HSE06 on r2SCAN+rVV10 geometries gives La-doped anatase TiO2 with 2 La substituting for Ti and 1 oxygen vacancy per 16 formula units (lowest arrangement found, stress-free) (remark: the same calculation in r2SCAN+rVV10 missed its lab check; the rutile cell is partly reconstructed; the rutile cell can't hold a distortion that may lower it; the anatase cell is partly reconstructed; these methods wrongly put other TiO2 phases below rutile) a relative phase energy E − E(rutile) of -78.6 meV per formula unit.
rev-vdW-DF2 gives the reaction Nb(N(CH3)2)5* → Nb(CH3NCH2)(N(CH3)2)4* + H* on Si-terminated NbSi2(10-12) (remark: this method missed its lab check) a barrier height from the adsorbed reactant to the transition state of 0.30 eV and an apparent activation barrier, referenced to the gas-phase reactant of -0.67 eV.
B2GP-PLYP-D3(BJ)//ωB97X-D3(BJ) predicts that the gas-phase dissociative ionization e⁻ + SiMe3(NEtMe) → SiMe3⁺ + NEtMe + 2 e⁻ (remark: not checked against measurements) has a thermochemical threshold at 0 K of 10.18 eV.
HSE gives B(C) in beta-silicon carbide (3C polytype, charge +1, spin 1, about C3v symmetry, nucleus: Si with 3 C at 1.86 to 1.88 Å and 1 B at 2.02 Å, 2.02 Å from the atom with the most spin, mean of 3 alike) (remark: the ground state is unsure; the isotropic part lacks core polarization) a smallest-magnitude principal value of the ²⁹Si hyperfine tensor of 14.3 MHz, a ²⁹Si A-tensor principal component of second-largest magnitude of 14.8 MHz and a silicon-29 hyperfine interaction along the principal axis of strongest coupling of -15.7 MHz.
r2SCAN-D4//ωB97X-D3(BJ) gives the gas-phase dissociative ionization e⁻ + SnMe3(OAc) → SnMe2(OAc)⁺ + CH3 + 2 e⁻ (remark: not checked against measurements) a thermochemical threshold at 0 K of 8.59 eV.
RPBE gives the 55.9° [110] (-1 1 11)/(-7 7 5) asymmetric tilt grain boundary in CsCl-type NiAl (remark: not checked against measurements) an excess energy of the grain boundary per unit area of 0.89 J/m².
r²SCAN predicts that iridium [Fm-3m, No. 225] (under a constant hydrostatic pressure of 8 GPa, in shear on (111) along [11-2], other stresses relaxed, stress and strain counted from the hydrostatic state) has an enthalpy per atom relative to the unsheared state at a shear strain of 1.4% of 1.9 meV per atom, an enthalpy per atom relative to the unsheared state at a shear strain of 3.5% of 11.8 meV per atom, an enthalpy per atom relative to the unsheared state at a shear strain of 7% of 45.6 meV per atom and an enthalpy per atom relative to the unsheared state at a shear strain of 10.5% of 97.1 meV per atom.
GGA-PBEsol predicts that polar orthorhombic (Pca21) Hf0.5Zr0.5O2 with Sc on 12.5% of the cation sites and compensating vacancies on 3.12% of the O sites ((001) film at 0% biaxial strain, one quasi-random Hf14Zr14Sc4O62 cell, single domain, axis 1 the long one and 3 along the polarization as counted from fluorite) (remark: not checked against measurements) has a stress-form piezoelectric constant (e31) of 0.42 C m⁻², a stress-form piezoelectric constant (e32) of -1.30 C m⁻², a stress-form piezoelectric constant (e15) of 0.07 C m⁻² and a stress-form piezoelectric constant (e24) of 0.81 C m⁻².